Crystal & Case & Functional & Energy relative to the unstrained cell [meV/atom] & Uniaxial stress, positive in tension [GPa] \\
\hline
InSb & +2.4% strain applied along the [001] axis & PET-OMat-S (machine-learned potential) & 1.822 & 0.708 \\